[PBEsol] rhombohedral CoCu₆ (space group R3̄m), Ag at the Cu position (site 1 of 3), Ag doping level: 16.7%: electronic density of states near the Fermi level (within about 0.4 eV) = 0.520 states/eV per atom, spin polarisation in the vicinity of the Fermi level = -39.70 %, net spin magnetisation per cell = 1.578 Bohr magnetons, maximum local spin moment = 1.620 Bohr magnetons
[r2SCAN+D4] monoclinic Cs₂I₄InRb (space group P2/m), Hg at the In position, 1 out of 4: ΔE_sub = 1.35 eV
[PET-OMat-S (machine-learned potential)] RbAgInCl6 (space group C2): mean atomic volume = 32.6 Å^3/atom
[r²SCAN] orthorhombic AgAl₄Co₂Ni (space group Cmmm), (100)-oriented surface, t_film = 12.1 Å: work function φ = 3.99 eV
[N12] monoclinic Fe₇Ni₂Pt₃ (space group P2/m), neutral Fe-site vacancy (site 2 of 5), 24 atoms per supercell, pure elements as reference (remark: doubtful: it includes the strain energy of another functional's geometry): defect formation energy = 1.77 eV
[GAM] trigonal Co₃FeNi₈ (space group P3̄1m), (101̄0)-oriented surface, t_film = 3.7 Å: work function φ = 4.32 eV
[vdW-DF] hexagonal CaIn₂ (space group P6₃/mmc), (112̄0)-oriented surface, t_film = 7.3 Å (remark: doubtful: the cells may differ in a second way, such as a distortion that only some of them made, so their differences needn't come from the stated change): work function φ = 3.42 eV
[MVS] orthorhombic PdRh₂Y₅ (space group Fmmm): electronic density of states near the Fermi level (within about 0.4 eV) = 0.812 states/eV per atom
[BLYP] orthorhombic Pb₃SnTe₄ (space group Cmmm), neutral Pb-site vacancy (site 2 of 2), simulation box of 32 atoms: computed max. energy gap near EF = 0.758 eV, computed HOMO-LUMO gap = 0.000 eV
[r²SCAN] K4In4As3P (space group P1): ΔHf = -0.57 eV atom⁻¹
[HSE06] tetragonal Hf₂RuSi₂ (space group P4/mbm), neutral antisite Ru on the Si sublattice, 30 atoms per supercell, pure elements as reference (remark: doubtful: it includes the strain energy of another functional's geometry): defect formation energy = 2.53 eV
[HSE06] monoclinic Ge₅Sn (space group P2₁/m), (010)-oriented surface, film thickness: 8.2 Å, termination: H: computed minimum direct band gap = 1.738 eV
[DD-r2SCANH] ScInN2 (space group C2/c), neutral N interstitial, 32-atom cell: computed HOMO-LUMO gap = 1.042 eV, net spin magnetisation per cell = 1 Bohr magnetons, maximum local spin moment = 0.208 Bohr magnetons
[PBEsol] orthorhombic NS₇Sc₄Sn₂ (space group Immm), well-separated dopants: shortest N···N pair distance d_min = 5.135 Å
[r²SCAN] Au5Cu4Al (space group P4/mmm), Hg substituting for Au (next to 2 Au and 8 Cu), 1 in 20: lattice constant a = 3.200 Å, c-axis lattice parameter = 14.51 Å, avg. dopant–NN distance (10 neighbors) = 2.752 Å, relative change in volume per atom = 0.486 %
[r2SCAN+rVV10+SOC] AuSbTe (space group C2/c) (remark: doubtful): hole conductivity effective mass (directional harmonic mean) = 0.210 m_e
[r²SCAN] LaNiO3 (space group R-3c), Si substituting for Ni, 1 in 8 (remark: doubtful): spin polarisation in the vicinity of the Fermi level = 64.42 %
[r²SCAN] hexagonal CdO (cadmium monoxide) (space group P6₃/m): lattice constant a = 8.620 Å, c-axis lattice parameter = 3.716 Å, density = 5.351 g/cm3, average nearest-neighbor distance ⟨dNN⟩ = 2.134 Å, shortest interatomic distance = 2.134 Å; vs observed: CdO (cubic, Fm-3m): density 8150 kg/m³ (298 K)
[PBEsol] CaBe2Ge2-type As₂CeNi₂, (100)-oriented surface, t_film = 6.3 Å: E_surf = 1.23 J/m²
[LDA] tetragonal Br₄Cs₃In (space group I4/mmm) (remark: doubtful: it includes the strain energy of another functional's geometry): ΔHf = -1.67 eV atom⁻¹
[r²SCAN] Hf6RhSn2 (space group P-62m), Sc substituting for Hf (13-fold site), 1 in 18: electronic density of states near the Fermi level (within about 0.4 eV) = 0.766 states/eV per atom
[PBEsol] Ca5PdAg4 (space group P4/mmm), (101) surface, 14.1 Å film: E_surf = 0.85 J/m²
[SevenNet-0 (machine-learned potential)] orthorhombic AsCdPSr₂ (space group Cmc2₁): mean atomic volume = 28.8 Å^3/atom
[HSE06] MgCdZn2Te4 (space group R3m), neutral Te vacancy (next to 3 Mg and 1 Zn), 32-atom cell: computed max. energy gap near EF = 1.464 eV, computed HOMO-LUMO gap = 1.464 eV